When TaNi2Pt in Cmcm is calculated with DFT-r2SCAN, the mean ε2 over 800–2500 nm (interband only, no Drude term) is 31.
We ran DFT-r2SCAN on TaRu₂Au in P4/mmm and found that its mean ε2 over 800–2500 nm (interband only, no Drude term) is 28.
When Rh4BeSi2 in P4/mmm is calculated with DFT-r2SCAN, the mean ε2 over 800–2500 nm (interband only, no Drude term) is 14.
We ran r2SCAN+rVV10 on Ba2Ag4GeSb3 in P-4m2 and found that its mean ε2 over 800–2500 nm (interband only, no Drude term) is 21.
We ran DFT-r2SCAN on La₃Co₂Si₂N₃ in I4/mmm and found that its mean ε2 over 800–2500 nm (interband only, no Drude term) is 8.0.
When Zr3NbIn2 in Cmmm is calculated with DFT-r2SCAN, the mean ε2 over 800–2500 nm (interband only, no Drude term) is 36.
We ran DFT-r2SCAN on RhAl4Ge in I41/amd and found that its mean ε2 over 800–2500 nm (interband only, no Drude term) is 12.
When La₂RhSi in P2₁/m is calculated with DFT-r2SCAN, the mean ε2 over 800–2500 nm (interband only, no Drude term) is 28.
We ran DFT-r2SCAN on Hf₄In₃ in P6/mmm and found that its mean ε2 over 800–2500 nm (interband only, no Drude term) is 38.
When Zr₂FeAg in P4/mmm is calculated with DFT-r2SCAN, the mean ε2 over 800–2500 nm (interband only, no Drude term) is 37.
We ran DFT-r2SCAN on SrGa₂Al in Pnma and found that its mean ε2 over 800–2500 nm (interband only, no Drude term) is 21.
We ran DFT-r2SCAN on Ti₄Mn₃Ru in P4/mmm and found that its mean ε2 over 800–2500 nm (interband only, no Drude term) is 36.